Simulation summary

r²SCAN run on SrPtAl2 (Cmcm) finished: heat of formation = -0.89 eV atom⁻¹
r²SCAN run on Ir2ZnSi (Fm-3m) finished: heat of formation = -0.44 eV atom⁻¹
r²SCAN run on Ru6ZnSi5 (Immm) finished: heat of formation = -0.60 eV atom⁻¹
r2SCAN+U run on CuMgPdF6 (P42nm) finished: heat of formation = -2.35 eV atom⁻¹
r²SCAN run on MgCuZn (P-4m2) finished: heat of formation = -0.18 eV atom⁻¹
r2SCAN+U run on Sr2CaNpO6 (P21/c) finished: heat of formation = -3.30 eV atom⁻¹
r²SCAN run on Zr5Si3N (P63/mcm) finished: heat of formation = -1.17 eV atom⁻¹
r²SCAN run on KSrRhO3 (C2/m) finished: heat of formation = -1.79 eV atom⁻¹
r²SCAN run on YAuIn (P63/mmc) finished: heat of formation = -0.79 eV atom⁻¹
r2SCAN+rVV10 run on C8H8N2S2 (P21/c) finished: heat of formation = -0.05 eV atom⁻¹
r²SCAN run on LaCu5Ag (Pnma) finished: heat of formation = -0.14 eV atom⁻¹
r²SCAN run on Ag2CrSe2F (Pmmn) finished: heat of formation = -0.77 eV atom⁻¹
r²SCAN run on ZnZrF6 (R-3) finished: heat of formation = -3.48 eV atom⁻¹
r²SCAN run on Ba3Rh4Zn2 (C2/m) finished: heat of formation = -0.34 eV atom⁻¹
r²SCAN run on Sc3CoIr2 (Cmmm) finished: heat of formation = -0.87 eV atom⁻¹
r²SCAN run on Li2TiOS2 (P21/c) finished: heat of formation = -1.93 eV atom⁻¹
r²SCAN run on Na2PbMgO4 (P2/m) finished: heat of formation = -1.83 eV atom⁻¹
r²SCAN run on MgAg8Au2 (C2/m) finished: heat of formation = -0.08 eV atom⁻¹
r²SCAN run on Ba10Al3Ge7 (P63/mcm) finished: heat of formation = -0.63 eV atom⁻¹
r²SCAN run on YRuIrP2 (I-4m2) finished: heat of formation = -1.07 eV atom⁻¹
r²SCAN run on Mn8Sn2B3 (Pmmn) finished: heat of formation = -0.17 eV atom⁻¹
r2SCAN+rVV10 run on Cs3ErSc2Te6 (C2/m) finished: heat of formation = -1.53 eV atom⁻¹
r2SCAN+U run on La2AlCrO6 (C2/m) finished: heat of formation = -3.45 eV atom⁻¹
r²SCAN run on TaVPd4 (Pmmm) finished: heat of formation = -0.38 eV atom⁻¹
r2SCAN+rVV10 run on C26H42N4 (P-1) finished: heat of formation = -0.08 eV atom⁻¹
r2SCAN+rVV10 run on CuCdAlTe3 (Cm) finished: heat of formation = -0.42 eV atom⁻¹
r²SCAN run on Li7RhO6 (R3) finished: heat of formation = -1.73 eV atom⁻¹
r²SCAN run on ScZn11Si (C2/m) finished: heat of formation = -0.08 eV atom⁻¹
r²SCAN run on LiMnNiGe (F-43m) finished: heat of formation = -0.35 eV atom⁻¹
r2SCAN+rVV10 run on NaLiPaBr6 (P-31c) finished: heat of formation = -1.73 eV atom⁻¹
r2SCAN+rVV10 run on Ba2CaTe2 (P4/mbm) finished: heat of formation = -1.62 eV atom⁻¹
r²SCAN run on Ca4MgAg (F-43m) finished: heat of formation = -0.15 eV atom⁻¹